DFT results

polar o-Hf0.75Zr0.25O2 with 3.12% of the cations replaced by Ba and 1.56% of the O sites left vacant as compensation, σ = 0, Hf23Zr8BaO63 SQS (one configuration), monodomain, direction 1 = longest axis, direction 3 = +P defined from the fluorite structure | r²SCAN (remark: not checked against measurements) | stiffness coefficient C11 356 GPa | stiffness coefficient C22 370 GPa | stiffness coefficient C33 375 GPa | stiffness coefficient C23 120 GPa | stiffness coefficient C13 103 GPa | stiffness coefficient C12 131 GPa
interstitial H near the a-Al2O3/a-InGa3Zn2O8 interface, amorphous Al2O3 layer, 5.7 Å away from interface 2, bonded to 1 oxygen when the charge is +1 and to 2 aluminum when it is -1 | r²SCAN (remark: one site in one model; shallow levels aren't counted) | stable defect charge from VBM to CBM of amorphous InGa3Zn2O8 1 e
baddeleyite-type HfO2, gold in an interstitial position (Au_{i}), spin state with total moment 1 μB for defect charge 0 and 0 μB for defect charge -1 | r²SCAN (remark: one charge is never the lowest (negative U); such values missed their lab check) | reorganisation energy λ for q = 0, starting at the q = -1 equilibrium geometry 1.50 eV | reorganisation energy λ for q = -1, starting at the q = 0 equilibrium geometry 1.14 eV
tetragonal Ni11Zr9 [I4/m], r2SCAN lattice parameters and atomic positions | r²SCAN | ρλ along the a axis at constant λ 25.0 ×10⁻¹⁶ Ω m² | (ρ₀λ)_c, constant mean free path 26.1 ×10⁻¹⁶ Ω m² | resistivity × mean free path (constant MFP, based on direction-averaged conductivity) 25.3 ×10⁻¹⁶ Ω m²
CoGa3 [P42/mnm], r2SCAN structure | r2SCAN + Boltzmann transport with a constant mean free path (remark: not checked against measurements) | relative resistivity change in a transverse magnetic field (orbital effect, averaged over three axes, B times mean free path of 100 T nm) 2.3 % | relative resistivity change in a transverse magnetic field (orbital effect, averaged over three axes, B times mean free path of 1000 T nm) 72 % | longitudinal orbital MR (three-axis average, field × mean free path = 100 T nm) 1.8 % | longitudinal orbital MR (three-axis average, field × mean free path = 1000 T nm) 39 %
low-density amorphous structure of InGaZnO4 at 5.53 grams per cubic centimetre, O atom (neighbours Ga at 1.83 Å (which has 4 O), Ga at 1.87 Å (3 O), Zn at 1.90 Å (4 O); 3.48 Å from the defect) at an O vacancy (charge 0; the missing O was bonded to 3 In and 1 Ga; nearest metals In at 1.5 Å, Ga at 1.8 Å, In at 2.6 Å, In at 2.7 Å and Ga at 3.2 Å) | LAK on r2SCAN geometries (remark: such values missed their lab check; a learned potential made the glass; includes a lasting rearrangement of the glass) | ¹⁷O quadrupolar coupling constant C_Q 5.16 MHz | asymmetry η_Q of the quadrupole coupling tensor 0.58
Ni-doped orthorhombic Pbcn HfO2 with 3.12% of cation sites doped and charge-compensating O vacancies on 1.56% of O sites, stress-free, Hf31NiO63 SQS supercell, one configuration | HSE06 on r2SCAN+rVV10 geometries (remark: not checked against measurements) | theoretical band gap (counting any defect levels) 4.46 eV
gaseous AlFBr2 | RPBE//r2SCAN+rVV10 (remark: only r2SCAN+rVV10 has a lab check's verdict) | dimerisation energy per dimer, negative if bound -1.34 eV
TiCl4 adsorption complex on O-terminated TiN(111), with the O overlayer continuing the N sublattice at 1 ML and one third of its atoms bonded to H, molecular adsorption, coverage 1.08 nm⁻² | r2SCAN+rVV10 (remark: an idealized termination) | q_ads (Bader, net) -0.18 e | adsorption-induced work function change 2.11 eV
a-In–Ga–Zn–O with cation ratio In:Ga:Zn = 1:3:2, Ga atom (bonded to 4 O; 3.30 Å from the defect) at an O vacancy holding one H (charge -1; as H on metal; the missing O was bonded to 3 Ga; nearest metals Ga at 1.4 Å, In at 2.1 Å, Zn at 2.4 Å, Ga at 3.3 Å and Ga at 3.4 Å) | LAK on r2SCAN geometries (remark: such values missed their lab check; a learned potential made the glass; metals trap two of the electrons, and in HSE06 such forms are almost never as stable as charge +1) | ⁷¹Ga NMR quadrupolar coupling parameter C_Q -13.5 MHz
a-In–Ga–Zn–O with cation ratio In:Ga:Zn = 3:1:2, O atom (bonded to 3 In and 1 Zn at 2.01 to 2.34 Å), quenched, defect-free, sample ID 7 | LAK on r2SCAN geometries (remark: such values missed their lab check; a learned potential made the glass) | ¹⁷O quadrupolar coupling constant C_Q 4.08 MHz
excess Au atom in non-crystalline As2Se3, ensemble mean over amorphous models, lowest-energy site in each | HSE06 on r2SCAN geometries (remark: not checked against measurements; a learned potential made the glass; the guest binds to a flaw of the glass in some cells; a charge between them is left out, as it didn't stay on the guest) | (3+/1+) CTL above the VBM 0.12 eV
a-SiO2 with an OH site density of 4.1 sites/nm², MoO2Cl2 adsorbed on a full inhibitor layer of methanesulfonic acid (bound by MeSO3H + OH* → CH3SO3* + H2O; 3.4 per nm²), less one molecule per cell,, 1.45 nm² surface unit cell | optB88-vdW//r2SCAN+rVV10 (remark: not checked against measurements; one patch of a glass that a learned potential made; the slab has a lower form) | non-dissociative adsorption energy (negative if bound) -0.83 eV
SiO2/Si(001) stack (structure 3), mean line of the regular Si atoms inside the amorphous SiO2 in a stack | HSE06 ΔSCF (remark: one small model of the interface; the frozen core made Si's shifts 12% too large in test molecules; includes this model's interface dipole) | Si 2p core-level shift with respect to the mean binding energy in the silicon interior 4.18 eV
a free-standing (010) film of 6 cation layers cut from monoclinic (P21/c) Hf0.5Zr0.5O2, Hf and Zr in alternate planes, with 4 H2O taken up on each face per 27 Å² cell | r2SCAN+rVV10 (remark: not checked against measurements; some molecules are loosely bound and turn easily; sensitive to the arrangement of H) | distance between cation planes 1 and 2, counting from the side with the higher vacuum potential 2.613 Å | distance between cation planes 2 and 3, counting from the side with the higher vacuum potential 2.607 Å | distance between cation planes 3 and 4, counting from the side with the higher vacuum potential 2.604 Å | distance between cation planes 4 and 5, counting from the side with the higher vacuum potential 2.606 Å | distance between cation planes 5 and 6, counting from the side with the higher vacuum potential 2.613 Å
gaseous GeF4(py), py: pyridine | PBE0-D3(BJ) | dipole moment of the molecule, μ 8.78 D | E(HOMO) -8.92 eV | theoretical ε_LUMO − ε_HOMO 6.57 eV | zero-point correction 266.8 kJ/mol | S° at T = 298 K 439 J/(mol K) | calculated harmonic wavenumber of the strongest IR absorption band 728 1/cm
gaseous AlH3(NMe3), name: trihydrido(trimethylamine)aluminium | B2GP-PLYP-D3(BJ)//ωB97X-D3(BJ) (remark: not checked against measurements) | vertical ionisation energy (VIE) 9.73 eV | AIE 8.55 eV
polar o-HfO2 with 3.12% of the cations replaced by Mg and 1.56% of the O sites left vacant as compensation, biaxially strained (+3%) (111) film, single Hf31MgO63 SQS, coherent polarization reversal through the tetragonal structure | PBEsol (remark: the same calculation in r2SCAN+rVV10 missed its lab check; the tetragonal structure is no minimum here, so the path may pass by others; real films switch at far lower fields) | forward-switching intrinsic E_c, from the steepest gradient of the energy–polarization path 9.0 MV/cm | intrinsic coercive field from the maximum slope of the switching path, backward 11.1 MV/cm
AlN(0001) with 0.75 ML NH2 and 0.25 ML NH3 together capping every top Al atom, Xe atom (no bond to the surface) of reacted XeF2 (split into Xe (with no bond to the surface), F (with no bond to the surface) and F (on Al)), θ = 1.00 nm⁻² | r2SCAN on r2SCAN+rVV10 geometries (remark: the slab has an unscreened polarization field; other products may be lower) | Bader charge on Xe in the ground state 0.01 e | final-state Bader charge of Xe, including the core-hole charge 0.97 e | increase in the adsorbate's Bader electron population with the core hole (an overestimate of the charge transfer) 0.06
a-Ta2O5 with an OH site density of 4.7 sites/nm², reaction Ru(tmm)(CO)3 → Ru(tmm)(CO)2* + CO (Ru(tmm)(CO)3 = tricarbonyl(trimethylenemethane)ruthenium) at a full inhibitor layer of butanethiol (bound by BuSH + OH* → C4H9S* + H2O; 3.1 per nm²), 1.27 nm² surface unit cell | rev-vdW-DF2//r2SCAN+rVV10 (remark: not checked against measurements; one patch of a glass that a learned potential made; the slab has a lower form) | ΔE_rxn (separated reactants → adsorbed products) 1.10 eV | reaction energy to the fully separated products, referenced to the separated reactants 1.11 eV
a-InZnO (In:Zn = 1:1), In atom (bonded to 5 O; 2.51 Å from the defect) at an O vacancy holding one H (charge +1; as H on metal; the missing O was bonded to 3 In and 1 Zn; nearest metals In at 2.0 Å, In at 2.3 Å, In at 2.5 Å, Zn at 2.6 Å and Zn at 2.6 Å) | HSE06 on r2SCAN geometries (remark: such values missed their lab check, which had only other elements; a learned potential made the glass) | ¹¹⁵In NQCC (C_Q) 207 MHz
anatase-phase TiO2, (100)-oriented film under +2% biaxial strain, space group Imma | LDA (remark: not checked against measurements) | theoretical band gap 2.17 eV
DEA reaction of an isolated Sn(SiH3) molecule yielding Sn⁻ and neutral SiH3 | CCSD(T)//ωB97X-D3(BJ) (remark: not checked against measurements) | 0 K thermochemical limit for the reaction 0.88 eV
gaseous MoCl(CO)2⁻, triplet, anion of: dicarbonylchloromolybdenum | ωB97X-D3(BJ) | ZPVE 0.461 eV | lowest vibrational frequency in the harmonic approximation 50 1/cm | maximum harmonic vibrational wavenumber 1952 1/cm